* Ba₄RhSn (C2/c): DFT-r2SCAN electron occupation of the 5p subshell per tin atom 4.2, EF-referenced center of mass of the occupied Sn 5p partial DOS -1.18 eV
* Ra₂CeOsO₆ (Fm3̄m): DFT-r2SCAN cell volume per atom 15.6 Å^3/atom
* NpI₂Cl₃ (Imm2): r2SCAN+rVV10 normalized first moment of the occupied Cl 3p projected density of states about the VBM -2.79 eV
* Sc₂Nb₄Al₃C₃ (C2/c): DFT-r2SCAN G-modulus 97.7 GPa, modulus of elasticity 240 GPa, Poisson's ratio (μ) 0.23, density 5.20 g/cm^3, incompressibility K 148 GPa, universal anisotropy index A^U 0.08